compound  functional  remark  0 K thermochemical threshold energy [eV]
F⁻ + NbF4(PH3)⁺ ion-pair channel of gas-phase NbF5(PH3) under electron impact  ωB97M-V//ωB97X-D3(BJ)  not checked against measurements  9.31